{"compound": "CoPd", "space_group": "Pmmn", "system": "(100) surface plane, thickness t = 6.6 Å", "method": "DFT-PBEsol", "surface energy per unit area [J m-2]": 2.13}
{"compound": "PbSnBi2", "space_group": "P3m1", "system": "(11-20) surface plane, thickness t = 5.1 Å", "method": "DFT-PBE", "average distance from each atom to its closest neighbor [Å]": 3.005, "z_max − z_min of the slab's atomic positions [Å]": 3.358, "closest atom–atom distance [Å]": 2.938}